Ag2Au2SnPbO4 (space group C2) | DFT (PBEsol) | lattice constant a: 8.353 Å | unit cell dimension b: 8.867 Å | c-axis length: 5.976 Å | D_calc: 9.926 g/cm³ | average distance from each atom to its closest neighbor: 2.088 Å | interaxial angle β in the conventional cell: 130.9 deg